Simulation summary

According to PBEsol, neutral As on the Zr site in As₂HfTi₂Zr in I4mm (30-atom cell, from the pure elements) has a formation energy of 3.5 eV.
According to PBEsol, a neutral Mo vacancy in Ti2Mo2C3 in R-3m (28-atom cell, from the pure elements) has a formation energy of 4.5 eV.
At the HSE06 level, a neutral Al vacancy (3-fold site) in Ba4SrGaAl5 in P-6m2 (33-atom cell, from the pure elements) (remark: doubtful: it includes the strain energy of another functional's geometry) shows a formation energy of 1.0 eV.
According to PBEsol, a neutral Si vacancy in Ni5Si3 in P63/mcm (32-atom cell, Ni-rich) has a formation energy of 0.4 eV.
According to HSE06, a neutral Zr vacancy in Zr2TiIn in P4/mmm (32-atom cell, from the pure elements) (remark: doubtful: it includes the strain energy of another functional's geometry) has a formation energy of 2.3 eV.
According to PET-OMat-S (machine-learned potential), a neutral Fe vacancy (next to 4 Co and 10 Fe) in Co₂Fe₉Pt in P4/mmm (24-atom cell, from the pure elements) has a formation energy of 2.2 eV.
According to PBEsol, neutral Al on the As site (next to 6 In) in AlAs₄In₃ in R3̄m (32-atom cell, from the pure elements) (remark: doubtful) has a formation energy of 0.8 eV.
At the SevenNet-l3i5 (machine-learned potential) level, a neutral C vacancy (site 3 of 4) in C₈Si₇Sn in C2 (48-atom cell, from the pure elements) shows a formation energy of 2.9 eV.